Simulation summary

formula  symmetry  system  method  result
CsNp2O7  P4mm  -  r2SCAN  ρ 6.47 g/cm^3; ΔE vs. competing phases 40 meV per atom; energy of cohesion 5.63 eV atom⁻¹
Nb2Mo2O11  R-3m  -  r2SCAN  ρ 3.89 g/cm^3; ΔE vs. competing phases 8 meV per atom; energy of cohesion 6.14 eV atom⁻¹
TaCo3B2  Cmmm  non-spin-polarized  PBE  ρ 10.72 g/cm^3; energy of cohesion 6.42 eV atom⁻¹; DOS at the Fermi level 0.62 per eV per atom
Rb6Fe2Ge5As7  R3m  -  PBEsol  ρ 4.75 g/cm^3; DOS at the Fermi level 0.17 per eV per atom